First-principles data

| Compound | Case | Method | Remark | Ir 4f7/2 XPS peak position on a Fermi-referenced binding-energy scale calibrated with one measured line [eV] | ΔBE(Ir 4f7/2) vs. the substrate peak [eV] |
|---|---|---|---|---|---|
| adsorbate-free Ir (111) facet | surface Ir atom (bonded to H and 9 Ir; 0.1 Å above the adsorbate-free surface's top heavy atom) beside the adsorbed product of the step GeH4 → GeH3* + H*, surface coverage 0.98 nm⁻² | PBEsol ΔSCF on r2SCAN+rVV10 geometries | its lab check passed, but had no case like this; the product may have lower forms | 60.53 | -0.28 |